Calculated properties

tetragonal Fe2B (I4/mcm)
functional: vdW-DF-cx
net magnetic moment μ: 1.16 Bohr magnetons per atom
lab value: saturation moment per atom = 1.27 μB (0 K, absolute saturation)

L12 AlNi3
functional: revPBE+D3
stiffness matrix element C33: 279 GPa
stiffness matrix element C44: 160 GPa
stiffness matrix element C66: 160 GPa
lab value: C44 = 125 GPa (L1_2, single crystal, 298 K)

Cs2CuNbSe4 (Fddd), on the r2SCAN+rVV10 structure
functional: r2SCAN0
calculated Eg^dir: 3.79 eV

CsCl-type RhY
functional: HSEsol
m_spin(Rh): 0.00 μB